Computed values

RuPdNi2B2 (Fmm2), -2.4% biaxial strain in the (010) plane by r2SCAN -> volume 9.8 Å³/atom
Ni3MgLi2H9 (#164), biaxially strained by -1.5% in the (0001) plane by r2SCAN -> volume 6.7 Å³/atom
Ru3Mo2 (#156), at p = 12 GPa by MACE-MPA-0 (machine-learned potential) -> volume 14.1 Å³/atom
VZrHfTe6 (#8), ↑↓↑↓ spin stacking of (010) planes by r2SCAN+D3(BJ) -> volume 29.1 Å³/atom